DFT results

Within r2SCAN+D3(BJ)-ATM, CuBa2O2F [R-3m] (+2% biaxial strain in the (0001) plane) is found to have a static dielectric constant ε_0 of 11.8.
Within PBEsol, Sn5GeSi4C2 [Cm] is found to have a mean atomic volume of 21.5 A^3/atom.
Within HSE06+D3(BJ), NbWS3Te [P3m1] is found to have a lowest q = 0 optical phonon frequency ν_opt (minus sign if imaginary) of 35.50 1/cm.
Ga2SrO4 [Fd-3m] was studied in r²SCAN, where its hole effective mass m_h* harmonically averaged over directions equals 2.699 m0.
Within SCAN, Al2GaAs3 [C222_1] is found to have a calculated band gap E_g of 1.72 eV.
Within r2SCAN+D3(BJ), N2SeS2O2 [C2/c] (at 1.5 GPa) is found to have a lowest q = 0 optical phonon frequency ν_opt (minus sign if imaginary) of 30.96 1/cm.
Ca2SnO4 [Pbam] was studied in r²SCAN, where its lowest q = 0 optical phonon frequency ν_opt (minus sign if imaginary) equals 107.2 1/cm, its lattice thermal conductivity (κ_xx + κ_yy + κ_zz)/3 at 300 K equals 11.27 W/m-K and its average lattice thermal conductivity of the isotopically pure crystal at 300 K equals 11.46 W/m-K.
Mg2HfZrCu4 [P4/mmm] was studied in PBEsol, where its mean atomic volume equals 15.5 A^3/atom.
Within r2SCAN+SOC, W3TaN4 [Pm] is found to have a D(E) averaged from about 0.2 eV below to about 0.2 eV above E_F of 0.524 states/eV per atom.
Au4Mo [R-3m] was studied in RPA@r2SCAN, where its heat of formation equals 0.13 eV atom⁻¹.
KCsGeCl6 [F-43m] was studied in TM, where its mean atomic volume equals 26.8 A^3/atom.
TiRuAuPt [Pmmm] was studied in TPSS, where its D(E) averaged from about 0.2 eV below to about 0.2 eV above E_F equals 0.684 states/eV per atom and its mean Fermi speed equals 3.254 10⁵ m/s.
RbCsH2Br4 [I422] (on the lattice of CsRbH2Cl4) was studied in r²SCAN (remark: without LO-TO splitting), where its ω_max(Γ) equals 987 1/cm.
Within G0W0+BSE, c-BN is found to have an E_b^exc of the direct-exciton ground state of 0.370 eV, a lowest dipole-allowed exciton energy of 10.24 eV and a n_BSE(589 nm) of 2.150. When it is measured, the refractive index is 2.097 (cubic, at 712.5 nm, 300 K). When BN (hBN, P63/mmc) is measured, the exciton binding energy is 149 meV (single crystal, optical absorption and cathodoluminescence).
MoOBr2I2 [C2/m] was studied in r2SCAN+rVV10, where its minimum first-shell coordination distance d_min of I equals 2.713 Å and its longest I–neighbour distance in the first coordination sphere equals 2.713 Å.
Within PBEsol, Rb3Cl2Br [P-3m1] is found to have a conduction-band effective mass of 0.40 m0.
Ca2KRbAs2 [P4mm] was studied in PBEsol, where its calculated E_g (direct) equals 1.510 eV.
Within r²SCAN, Cu4RhNb [F-43m] (at 9 GPa) is found to have a D(E) averaged from about 0.2 eV below to about 0.2 eV above E_F of 0.286 states/eV per atom.
Within LDA, AuAg3La [Imm2] (remark: doubtful: it includes the strain energy of another functional's geometry) is found to have a ΔH_mix relative to LaAu4 (I4/mmm) and LaAg4 (I4/mmm) of -23.06 meV/atom.
ZnHgBe2Se4 [P3m1] was studied in PET-OMat-S+D3(BJ) (machine-learned potential), where its lowest q = 0 optical phonon frequency ν_opt (minus sign if imaginary) equals 23.11 1/cm.
Within PBEsol, AlZrSr2O6 [Fm-3m] (remark: without LO-TO splitting) is found to have an ω_max(Γ) of 789 1/cm.
Within PET-OMat-S (machine-learned potential), Cu2GeSeTe2 [Cmc2_1] is found to have a Voigt–Reuss–Hill shear modulus of 17.52 GPa, a polycrystalline Young's modulus (Hill) of 47.21 GPa, a maximum zone-centre vibrational frequency of the computational cell of 212.0 1/cm, a Poisson's ratio (Hill) of 0.347, a longitudinal acoustic velocity (polycrystalline average) of 3.616 km s⁻¹ and a transverse wave speed c_T in a polycrystalline solid of 1.749 km s⁻¹.
LiPd2Au9 [P-3m1] was studied in r2SCAN+rVV10, where its D(E) averaged from about 0.4 eV below to about 0.4 eV above E_F equals 0.307 states/eV per atom.
Li5NaH4At2 [C222] was studied in r²SCAN, where its average nearest-neighbor distance around Li (CN = 2) equals 2.130 Å.
Within PBEsol, Mo4Ta3 [R-3m] is found to have a D(E) averaged from about 0.2 eV below to about 0.2 eV above E_F of 0.472 states/eV per atom, a Voigt–Reuss–Hill shear modulus of 107.4 GPa, a polycrystalline Young's modulus (Hill) of 282.0 GPa, a C11 of 391.2 GPa, a C12 of 175.9 GPa and a C13 of 194.7 GPa.
GaSc2N3 [Pmmn] was studied in PBEsol, where its Voigt–Reuss–Hill shear modulus equals 114.3 GPa, its polycrystalline Young's modulus (Hill) equals 291.3 GPa, its Poisson's ratio (Hill) equals 0.275, its longitudinal acoustic velocity (polycrystalline average) equals 8.365 km s⁻¹ and its transverse wave speed c_T in a polycrystalline solid equals 4.664 km s⁻¹.
Within HSE06+D3(BJ), 2H-NbS2 [P6_3/mmc] (+2% uniaxial strain along [11-20]) is found to have a calculated band gap E_g of 0.00 eV. Measurements on unstrained NbS2 (2H, P63/mmc) find a band gap of 0 eV (a metal, no gap).
Sr2Al3Ge [R-3m] was studied in LDA, where its heat of formation equals -0.44 eV atom⁻¹.
Within HSE06+D3, AlCl3 [R-3] (at 6 GPa) (remark: without LO-TO splitting) is found to have an ω_max(Γ) of 475 1/cm.
Within HSE06, Co4Mg3Si4 [I-43m] is found to have a calculated band gap E_g of 0.00 eV.
V2Pd [Fmmm] was studied in PBEsol, where its heat of formation equals -0.16 eV atom⁻¹.
PdIrLa2 [Amm2] was studied in HSE06, where its calculated band gap E_g equals 0.00 eV.